Simulation summary

| Crystal | Space group | Case | Method | Arsenic-75 quadrupolar coupling constant C<sub>Q</sub> [MHz] | Spin density integrated over the atom's Voronoi cell [electrons] |
|---|---|---|---|---|---|
| zinc-blende GaAs | F-43m | interstitial W, charge +3, spin 3/2, about Td symmetry, nucleus: As with 4 Ga at 2.51 to 2.53 Å and 1 W at 2.81 Å, 2.81 Å from the atom with the most spin, mean of 6 alike | DD-PBE0 on HSE06 geometries | -44.6 | 0.086 |
| wurtzite gallium mononitride | P6<sub>3</sub>mc, no. 186 | arsenic on the nitrogen site paired with arsenic on the nitrogen site, charge +1, spin 1/2, about Cs symmetry, nucleus: As with 4 Ga at 2.28 to 2.34 Å, part of the defect and with the most spin, mean of 2 alike | DD-PBE0 on HSE06 geometries | 141 | 0.264 |